## NbP2Ta (P-6m2, hexagonal), at a pressure of 8 GPa
r²SCAN results
near-Fermi-level density of states (DOS, window half-width ≈ 0.2 eV): 0.147 states/eV per atom

## MnNiAs2 (P-3m1), -1.2% biaxial strain in the (0001) plane
PBE results
remark: not the ground state
near-Fermi-level density of states (DOS, window half-width ≈ 0.2 eV): 0.557 states/eV per atom
mean Fermi speed: 4.821 10⁵ m/s
degree of spin polarisation around EF: -23.88 %
highest spin magnetic moment among all atomic sites: 2.483 μ_B
strain energy per atom: 1.753 meV/atom
avg. in-plane stress (+ = tension): -1.646 GPa